DFT results

With r2SCAN on r2SCAN+rVV10 geometries, we obtain for a Hf atom (bonded to 4 N, and to 2 O of the surface) of intact adsorbed Hf(NEtMe)4 on bare monoclinic HfO2(-111) (coverage 0.76 per nm²) a Bader charge of Hf (ground state) of 2.48 e, a Bader charge of Hf (with the core hole, counting its charge) of 2.51 e and an adsorbate's gain of Bader electrons with the core hole (which overstates the charge transfer) of 0.28.